We ran HSE06 on tetragonal Hf1 Mg1 N2 (I4$_{1}$/amd) and found that its computed E$_{g}$ (direct) is 1.779 eV. We ran r²SCAN on hexagonal Pt1 Sb2 Zr6 (P-62m) (+3.6% (11-20) biaxial strain, out-of-plane dimension fixed) and found that its average distance from each atom to its closest neighbor is 2.927 Å, its d$_{min}$(Sb–first shell) is 3.040 Å and its longest Sb bond length in the first coordination shell is 3.128 Å. When γ-TiCu (P4/nmm) (+3% equibiaxial strain in (110)) is calculated with HSE06, the D(E) averaged from about 0.2 eV below to about 0.2 eV above E$_{F}$ is 0.476 states/eV per atom, the Fermi velocity averaged over the Fermi surface is 4.695 10⁵ m/s, the strain-induced change in total energy is 21.09 meV per atom and the average in-plane stress (tensile positive) is 7.378 GPa. When tetragonal C1 La1 Rh2 Si2 (I4/mmm) is calculated with HSE06, the D(E) averaged from about 0.2 eV below to about 0.2 eV above E$_{F}$ is 0.382 states/eV per atom, the modulus of rigidity (Hill average) is 72.38 GPa, the polycrystalline Young's modulus (Hill) is 190.9 GPa, the elastic stiffness constant C$_{11}$ is 250.1 GPa, the elastic stiffness constant C$_{12}$ is 140.3 GPa and the elastic stiffness constant C$_{13}$ is 122.7 GPa. We ran BEEF-vdW on Ru2AgCu3 (Amm2) and found that its D(E) averaged from about 0.2 eV below to about 0.2 eV above E$_{F}$ is 1.263 states/eV per atom. When HfTaVSi6 (P2) is calculated with r2SCAN+D3(BJ), the formation energy per atom is -0.49 eV/atom. When trigonal Al3 As4 Sb1 (P3m1) is calculated with r²SCAN, the density is 4.100 g/cc, the average distance from each atom to its closest neighbor is 2.492 Å, the a-axis lattice constant is 4.031 Å, the c lattice constant is 14.46 Å and the average distance from the Sb site to its 4 nearest neighbors is 2.840 Å. We ran HSE06 on Ge2C (I-4m2) (on the lattice of Si2C) and found that its computed band gap is 0.36 eV. When BaPt2As (I-42d) (-3% uniaxial strain along [110]) is calculated with r²SCAN, the strain-induced change in total energy is 2.779 meV per atom and the axial stress under uniaxial loading (tensile positive) is -1.077 GPa. When wurtzite-stannite Cu$_{2}$CdSiSe$_{4}$ (strained +6.75% in shear between [100] and [001]) is calculated with PBEsol, the frequency of the lowest Γ-point optical mode (negative values denote imaginary frequencies) is 38.10 1/cm. We ran HSE06 on Rh2CuAl (P4/mmm) (on the lattice of Ni2CuAl) and found that its D(E) averaged from about 0.2 eV below to about 0.2 eV above E$_{F}$ is 0.650 states/eV per atom and its Fermi velocity averaged over the Fermi surface is 4.608 10⁵ m/s. When Ga2AlAsSb2 (P3m1) (+1.5% uniaxial strain along [0001]) is calculated with PET-OMat-S (machine-learned potential), the mean atomic volume is 28.3 Å3/atom. We ran HSE06 on tetragonal Ga5 Hf1 Ru1 (P4/mmm) (remark: doubtful: the k-mesh, or the interpolation on it, may be too coarse) and found that its D(E) averaged from about 0.2 eV below to about 0.2 eV above E$_{F}$ is 0.302 states/eV per atom. We ran PBEsol on rhombohedral Cu3 Ir4 (R3) and found that its frequency of the lowest Γ-point optical mode (negative values denote imaginary frequencies) is 101.7 1/cm. We ran HSE06 on orthorhombic Al2 As2 In1 N1 (Imm2) (-0.75% equibiaxial strain in (100)) and found that its longest N bond length in the first coordination shell is 1.862 Å and its strain perpendicular to the (100) plane is 0.504 %. We ran r²SCAN on Au5Tl (Cmmm) and found that its frequency of the lowest Γ-point optical mode (negative values denote imaginary frequencies) is 20.10 1/cm.